Calculated properties

RPBE//rev-vdW-DF2 gives SiH3SiH2SiH2 adsorbed on Si-terminated NbSi2(10-12) precovered with 6.5 Br per nm² (in-plane cell area 1.53 nm²) (remark: the same calculation in rev-vdW-DF2 missed its lab check on clean surfaces; the surface itself rearranges; an adsorbed state may be short-lived) a formation energy relative to SiH4(g) and H2(g) of 1.09 eV and a ΔΔE_ads vs. clean surface (positive = weaker binding) of 1.52 eV.
DFT-PBEsol predicts that polar orthorhombic (Pca21) ZrO2 with Y on 12.5% of the cation sites and compensating vacancies on 3.12% of the O sites (film constrained in plane to the (001) net of the polar phase, biaxially strained by 0%, own lowest-energy orientation, alloy modeled by one Zr28Y4O62 SQS) (remark: not checked against measurements) has a shortest edge length of the pseudo-cubic unit cell of 5.090 Å, a median of the three pseudocubic lattice parameters of 5.140 Å and a longest pseudocubic lattice parameter of 5.268 Å.
hybrid DFT (HSE06) predicts that Sn on C's site next to interstitial H in C (Fd-3m) (in its lowest form at each charge) (remark: the pair may not be bound) has a hydrostatic strain-induced shift in formation energy for charge state q = 0 at ΔV/V = -1.5% of 940 meV, a hydrostatic strain-induced shift in formation energy for charge state q = 0 at ΔV/V = +1.5% of -919 meV, a change in defect formation energy at -2% biaxial strain in the (001) plane, most favorable orientation, charge state 0 of 1908 meV, a change in defect formation energy at +2% biaxial strain in the (001) plane, most favorable orientation, charge state 0 of -2293 meV, a formation energy at -1% strain under [110] uniaxial stress relative to the unstrained crystal, charge state 0, energetically most favourable orientation of 461 meV and a formation energy at +1% strain under [110] uniaxial stress relative to the unstrained crystal, charge state 0, energetically most favourable orientation of -684 meV.
HSE06 on r2SCAN geometries predicts that an In atom (bonded to 6 O; 3.48 Å from the defect) at interstitial H (charge +1; as a hydroxyl; nearest metals In at 2.6 Å, In at 2.6 Å, In at 2.9 Å, In at 3.4 Å and In at 3.5 Å) in a-In-Zn-O (cation ratio In:Zn = 2:1) (remark: such values missed their lab check, which had only other elements; a learned potential made the glass) has a C_Q(¹¹⁵In) of 159 MHz.
hybrid DFT (HSE06) gives Mn_i (intralayer) in free-standing monolayer 2H-MoTe2 (remark: may be a broken-symmetry spin state; such sites, shapes and spins missed their lab check) a spin magnetic moment per supercell, charge state +1 of 2 Bohr magnetons and a spin magnetic moment per supercell, charge state -2 of 3 Bohr magnetons.
r2SCAN ΔSCF on r2SCAN+rVV10 geometries gives an F atom (bonded to C of the surface) of reacted ClF3 (split into CH3Cl (with CH3 from the slab, with no bond to the surface), CH3F (with CH3 from the slab, with no bond to the surface) and 2 × F (on Si)) on (101) face of alpha-cristobalite SiO2 with 2.4 O-bound trimethylsilyl groups and 2.4 OH groups per square nanometre (θ = 0.61 nm⁻²) (remark: not checked against measurements; one of several forms of this termination; other products may be lower) an E_B(F 1s) minus mean E_B of the 3 F bonded to Cl in gaseous ClF3 of -1.58 eV, an initial-state contribution to the F 1s core-level shift relative to F bonded to Cl in gaseous ClF3, a mean over 3 such atoms of -2.03 eV and a ΔE_FS(F 1s) relative to the mean over 3 F atoms bonded to Cl in gaseous ClF3 of 0.45 eV.
r2SCAN ΔSCF on r2SCAN+rVV10 geometries predicts that a surface Ge atom (bonded to 2 Si and Ge, and to Si of the adsorbate; 0.4 Å below the adsorbate-free surface's top heavy atom) beside reacted Si2H6 (split into SiH3 (on Si) and SiH3 (on Ge)) on bare Si0.5Ge0.5(100), with buckled dimers (p(2×2)) (coverage 0.82 per nm²) (remark: its lab check passed, but had no case like this; one random arrangement of the alloy; a 3p hole stands in for the 3d one; other products may be lower) has an E_B(Ge 3d5/2) (adsorbate-free surface E_vac = 0, calibrated to one experimental line) of 34.03 eV, an E_B(Ge 3d5/2) − E_B(substrate Ge 3d5/2) of 0.11 eV, an initial-state component of the Ge 3d5/2 binding energy shift with respect to the substrate line of 0.03 eV and a final-state contribution to the Ge 3d5/2 core-level shift relative to the substrate peak of 0.08 eV.
hybrid DFT (HSE06) gives La on Hf's site next to Ti on Hf's site in HfZrO4 (Pc) (polar orthorhombic phase, Hf and Zr in alternate (001) planes, charge 0, spin 1/2, about C1 symmetry, nucleus: O with 1 Ti at 1.86 Å, 1 Zr at 2.24 Å and 1 La at 2.60 Å, 2.23 Å from the atom with the most spin) (remark: a lower, rearranged state exists) a ¹⁷O A-tensor eigenvalue of smallest magnitude of 6.89 MHz, a ¹⁷O principal hyperfine coupling constant (middle by magnitude) of 8.65 MHz, a ¹⁷O principal hyperfine coupling constant (largest in magnitude) of -162 MHz and a core-polarisation term of the isotropic ¹⁷O HFCC of 49.9 MHz.
HSE06 ΔSCF on r2SCAN geometries predicts that an In atom (with a share of the trapped electrons; neighbours O at 2.09, 2.12, 2.18 and 2.25 Å; nearest metal In at 2.94 Å; 1.93 Å from the defect) at an O vacancy with one H 2.8 Å away (charge -1; as H on metal; the missing O was bonded to 3 In; the metals nearest to the vacant site are In at 1.5 Å, In at 1.9 Å, In at 2.3 Å, In at 2.8 Å and In at 3.4 Å) in amorphous In-Zn oxide (In:Zn = 5:1) (remark: not checked against measurements; a learned potential made the glass; metals trap two of the electrons, and in HSE06 such forms are almost never as stable as charge +1; without the cell's charged background, about 0.2 eV higher per unit of positive charge) has an In 3d XPS binding energy shift vs. the mean over In atoms in the defect-free film of -0.24 eV.
optB86b-vdW on r2SCAN geometries predicts that K diffusion by exchange with a vacancy in MoN (Pnma, No. 62) (on the Mo site, paired with a V_Mo, axes b < c < a, rich limits from the pure elements or spontaneous vacancy formation, competing phases ignored) (remark: the same calculation in r2SCAN missed its lab check; the perfect host can distort, which makes this less sure; a structure wasn't relaxed in its final electronic state; diffusion in real samples may be far faster) has an E_a for diffusion, equilibrium c_v, Mo-rich of 3.41 eV and an E_a for diffusion, equilibrium c_v, N-rich of 2.33 eV.
LAK on r2SCAN geometries predicts that an O atom (bonded to 4 In at 2.08 to 2.32 Å) in amorphous In-Ga-Zn oxide (In:Ga:Zn = 4:1:1) (defect-free, quenched sample 6) (remark: such values missed their lab check; a learned potential made the glass) has an electric quadrupole coupling constant C_Q of the O-17 nucleus of 2.10 MHz.
DD-PBE0 + transition-state theory with r2SCAN prefactors gives hydrogen interstitial (H_i) in a-In-Ga-Zn-O with In:Ga:Zn = 2:1:3 (sample #3, 162 atoms) (remark: a learned potential made the glass; the activation energy is too high, to judge by measurements) a log10 D (cm²/s) at 100 °C, q = +1 of -16.7, a log10 D (cm²/s) at 200 °C, q = +1 of -13.4, a log10 D (cm²/s) at 300 °C, q = +1 of -11.2 and a log10 D (cm²/s) at 400 °C, q = +1 of -9.7.
hybrid DFT (HSE06) gives interstitial H in amorphous In-Ge oxide (In:Ge = 5:1) (remark: a learned potential made the glass; not checked against measurements; leaves out levels buried in the valence band; some of its traps are shallow in r2SCAN, and may ionise in a larger cell) a standard deviation over sites of the occupied Kohn-Sham defect level, charge -1, hydroxyl beside two trapped electrons of 0.29 eV.
BEEF-vdW on rev-vdW-DF2 geometries gives an ordered monolayer of the amine C4H11N (R-NH2 → RNH2*, R = butyl) on bare rutile TiO2(110) (remark: not checked against measurements; sensitive to the slab's thickness; a small difference, which magnifies errors) a ΔE per added molecule (2.61 → 3.49 molecules/nm², ΔE < 0 favorable) of -0.4 eV.
binary-encounter-Bethe (BEB) theory on G0W0 levels//ωB97X-D3(BJ) predicts that gaseous (CH2SiH3)2 (name: 1,4-disilabutane) (remark: this method missed its lab check) has a maximum total ionisation cross section by electron impact of 14.8 Å².
HSE06 ΔSCF gives a C atom (bonded to 1 H at 1.10 Å and 3 Si at 1.85 to 1.86 Å; bonded to the added H; 0.7 Å into the 4H-SiC from the interface) at a Si vacancy with added 2 H (charge -1; spin moment 1 μB; 2.1 Å into the 4H-SiC from the interface) in a stack of SiO2 on 4H-SiC(11-20) (remark: atoms' shifts narrowly missed their lab check; one small model of the interface; the mean of any spin-split line) an E_B(C 1s, with defect) − E_B(C 1s, same atom without defect) of -0.62 eV.
PBE0-D3(BJ)/SMD//B3LYP-D4 predicts that the aqueous cleavage of the Si-O bond of Si(OH)3-OAl(OH)2(H2O) (a cluster model of a silicate of Al) by H3PO4 (3 further explicit waters, etchant at 1 mol/L, associative path) (remark: this method missed its lab check; the change with temperature is unreliable; the metal has fewer neighbors than in many solids, so may react far more easily than its film; the metal may hold too few waters; forms with a further bridge, which can be much lower, were left out) has a per-bond log10 TST rate (rate in s⁻¹) for 1 M etchant at T = 160 °C of 4.1.
RPBE//rev-vdW-DF2 gives Al–F bond cleavage in Al(N(CH3)2)2F* to give Al(N(CH3)2)2* and F* on the Al-terminated (10-11) surface of Ni2Al3 an activation energy from the adsorbed reactant of 1.21 eV and an E_TS − E(gas-phase reactant) of -0.72 eV.
DFT-PBEsol predicts that Si diffusion along the coincidence interface of Rh(111) with O-terminated α-quartz SiO2(0001) (matched at 13:4 surface cells, rotated by 13.9°, SiO2 strained by -1.5% and -1.5%) (remark: the same calculation in r2SCAN missed its lab check; an idealized interface; metastable, as the host can rebuild around the defect) has an E_seg relative to the most stable bulk Rh site (negative = bound) of -2.79 eV.
PBEsol on rescaled r2SCAN geometries predicts that a free-standing 3 nm thick (010) film of NiSi (Pnma) (18 atomic layers, with 3.5 N atoms/nm² adsorbed in an ordered layer on the top face, 300 K, current along [100]) (remark: not checked against measurements) has a G_ball/W of 20.2 G₀/nm, a specific ballistic conductance G_b/A of 0.521 ×10¹⁵ S/m², a ballistic conductance per unit area normalised by its bulk value of 0.797, a σ/σ_bulk in the constant relaxation time approximation with τ = τ_bulk of 0.635 and a ballistic conductance relative to the clean film along the same crystal direction of 0.903.
DFT (r2SCAN) predicts that one Cl atom captured by the O monovacancy in RuO2 (P42/mnm, No. 136) (Cl coordinated by 3 Ru and 5 O) (remark: run without spin, though r2SCAN would give the crystal moments) has a d_min(Cl-Ru) of 2.17 Å, a d_min(Cl-O) of 2.57 Å and a d(Cl–V_O) with the vacancy at the nearest ideal O site of 0.07 Å.
G0W0@ωB97X-D3(BJ)//ωB97X-D3(BJ) gives gaseous SeF5 (name: selenium pentafluoride) (remark: not checked against measurements) a BE of occupied level 1 (levels counted from the highest, degeneracies grouped) of 12.4 eV, a BE of occupied level 2 (levels counted from the highest, degeneracies grouped) of 15.4 eV, a BE of occupied level 3 (levels counted from the highest, degeneracies grouped) of 15.9 eV, a BE of occupied level 4 (levels counted from the highest, degeneracies grouped) of 16.2 eV, a BE of occupied level 5 (levels counted from the highest, degeneracies grouped) of 16.7 eV and a BE of occupied level 6 (levels counted from the highest, degeneracies grouped) of 17.2 eV.
DFT (r2SCAN) predicts that the point defect P_{i} in inverse spinel Zn2SnO4 (P4122, No. 91) has a shortest P–O bond length, q = +5 of 1.53 Å, a shortest P–O bond length, q = +3 of 1.57 Å and a shortest P–O bond length, q = +1 of 1.58 Å.
DFT (r2SCAN) predicts that interstitial Al in cubic La2O3 (Ia-3) (remark: this charge state isn't settled) has a shortest Al–O bond length, q = +3 of 1.76 Å and a shortest Al–O bond length, q = +1 of 1.81 Å.